Calculated properties

formula  symmetry  theory  remark  relative energy vs. the P4/nmm polymorph [meV atom⁻¹]
hexagonal LaTe2  No. 194  PBE+D3(BJ)  -  408.3
cubic WS3  No. 221  LDA  doubtful: it includes the strain energy of another functional's geometry  27.24
L10 NiFe  P4/mmm  LDA  doubtful: it includes the strain energy of another functional's geometry  -40.24
FeSe  P63/mmc  rev-vdW-DF2  doubtful  162.4
orthorhombic SnO  No. 31  PBEsol  doubtful: it includes the strain energy of another functional's geometry  94.71
NiCu  Cmmm  SevenNet-0 (machine-learned potential)  -  48.04